[DFT (r2SCAN)] Mn4Lu3Ge4 (Immm): mean atomic volume = 18 Å³ per atom
[DFT (PBEsol)] B1 ZrN: density = 7.41 g/cc, formation energy ΔEcp relative to the most competing phases = -97 meV atom⁻¹, electronic DOS g(EF) = 0.33 per eV per atom [expt.: density = 7.349 g/cm³ (NaCl type, X-ray density)]
[r2SCAN+rVV10] chalcopyrite-type BeSiP2: modulus of rigidity (G) = 76 GPa, tensile modulus = 183 GPa
[hybrid DFT (HSE06)] Ag2CdSiTe4 (I-42m): calculated lowest direct bandgap = 1.11 eV
[DFT (r2SCAN)] RhPrGe3 (I4mm), (100) facet: work function φ = 4.1 eV
[DFT (r2SCAN)] Ca3BN3 (P4/mmm): modulus of rigidity (G) = 31 GPa, tensile modulus = 82 GPa
[DFT (r2SCAN)] MgLi2GeTe4 (I-4): magnetization M = 0.0 μ_B/atom
[DFT (r2SCAN)] AlCuSc (Amm2), (110) facet: γ_surf = 1.5 J m⁻²